{"formula": "Ta(CH2)(CH3)* on Al-terminated Al3Ta(110)", "xc": "rev-vdW-DF2", "q_ads (Bader) [e]": -1.18, "Δφ on adsorption at 1.4 nm² per adsorbate [eV]": -0.23, "highest unscaled harmonic adsorbate frequency ω_max [cm-1]": 3000}
{"formula": "CHCHCHCHCC adsorbate on Cu(111)", "xc": "rev-vdW-DF2", "q_ads (Bader) [e]": -0.93, "Δφ on adsorption at 0.9 nm² per adsorbate [eV]": -0.66, "highest unscaled harmonic adsorbate frequency ω_max [cm-1]": 3062}
{"formula": "SiH3Cl adsorbed on Si-terminated NiSi2(111) precovered with 3.3 (EtCp) per nm²", "case": "1.54 nm² cell", "xc": "rev-vdW-DF2", "remark": "the layer has a lower arrangement that the search missed; the search may have missed a lower arrangement of the layer", "q_ads (Bader) [e]": -0.03, "Δφ on adsorption [eV]": 0.37, "highest unscaled harmonic adsorbate frequency ω_max [cm-1]": 2209}
{"formula": "Ta(CH3) adsorbed on the N termination of epsilon-TaN(10-11)", "xc": "rev-vdW-DF2", "q_ads (Bader) [e]": 0.83, "Δφ on adsorption at 1.12 nm² per adsorbate [eV]": 0.00, "highest unscaled harmonic adsorbate frequency ω_max [cm-1]": 2987}
{"formula": "CH3C(O)CHCCHCH adsorbate on Ir(111)", "xc": "rev-vdW-DF2", "q_ads (Bader) [e]": -0.59, "Δφ on adsorption at 1.03 nm² per adsorbate [eV]": -1.43, "highest unscaled harmonic adsorbate frequency ω_max [cm-1]": 3062}
{"formula": "c-CCHCH2CHCHCH/Co(0001)", "xc": "rev-vdW-DF2", "q_ads (Bader) [e]": -0.66, "Δφ on adsorption at 0.85 nm² per adsorbate [eV]": -0.91, "highest unscaled harmonic adsorbate frequency ω_max [cm-1]": 3031}
{"formula": "SiF3 adsorbed on Si-terminated MnP-type RhSi(011) (axes b < a < c)", "xc": "rev-vdW-DF2", "q_ads (Bader) [e]": 0.00, "Δφ on adsorption at 1.58 nm² per adsorbate [eV]": 0.44, "highest unscaled harmonic adsorbate frequency ω_max [cm-1]": 839}
{"formula": "CH2C(C)CH2O adsorbate on Ru(10-15)", "xc": "rev-vdW-DF2", "q_ads (Bader) [e]": -1.07, "Δφ on adsorption at 1.35 nm² per adsorbate [eV]": -0.18, "highest unscaled harmonic adsorbate frequency ω_max [cm-1]": 3059}
{"formula": "CH3CNCH2 on Ni-terminated δ-Ni2Si(100), axes b < a < c", "xc": "rev-vdW-DF2", "q_ads (Bader) [e]": -0.21, "Δφ on adsorption at 1.05 nm² per adsorbate [eV]": -0.80, "highest unscaled harmonic adsorbate frequency ω_max [cm-1]": 3090}
{"formula": "atomic Ti adsorbed on N/Ti-terminated TiN(100)", "xc": "rev-vdW-DF2", "q_ads (Bader) [e]": 0.73, "Δφ on adsorption at 1.07 nm² per adsorbate [eV]": -0.13, "highest unscaled harmonic adsorbate frequency ω_max [cm-1]": 306}
{"formula": "Si(OEt)4 adsorbed on hydroxylated monoclinic ZrO2(-111), with 4.5 bridging OH per nm²", "case": "coverage 0.75 per nm², intact", "xc": "r2SCAN+rVV10", "remark": "a bond of the surface opens", "adsorbate net charge from Bader analysis [e]": 0.06, "adsorption-induced change in vacuum level, ΔE_vac [eV]": -0.75}
{"formula": "adsorbed C2 on the Si-terminated (111) surface of CoSi2 at a preadsorbed Si coverage of 16.1 atoms nm⁻²", "case": "1.12 nm² cell", "xc": "rev-vdW-DF2", "q_ads (Bader) [e]": -1.50, "Δφ on adsorption [eV]": 0.07, "highest unscaled harmonic adsorbate frequency ω_max [cm-1]": 1870}